Formula  System  Theory  Remark  Binding energy to the surface (negative if bound) [eV]
imidazole adsorbed on dried amorphous SiO2, with strained, exposed Si and 1.4 free OH per nm²  coverage 0.69 per nm², intact  rev-vdW-DF2//r2SCAN+rVV10  the same calculation in r2SCAN+rVV10 missed its lab check; one small patch, and a learned potential made the glass; the surface is metastable, as it has a lower form  -1.86